First-principles data

r2SCAN+rVV10 predicts that a-Hf₁₄La₁₁.₇Al₉.₄Ba₂.₆O₆₂.₃ (remark: a learned potential made the glass) has a minimum thermal conductivity at 300 K (Cahill-Pohl model) of 0.83 W/(m K), a high-temperature amorphous limit of thermal conductivity (Cahill–Pohl) of 0.91 W/(m K), a longitudinal wave velocity of 4.70 km s⁻¹ and a transverse elastic wave velocity of 2.40 km s⁻¹.
r2SCAN+rVV10 gives a-Ti₁₃.₇Nb₉.₂Si₈.₉O₆₈.₂ (remark: a learned potential made the glass) a minimum thermal conductivity at 300 K (Cahill-Pohl model) of 1.0 W/(m K), a high-temperature amorphous limit of thermal conductivity (Cahill–Pohl) of 1.2 W/(m K), a longitudinal wave velocity of 5.42 km s⁻¹ and a transverse elastic wave velocity of 3.05 km s⁻¹.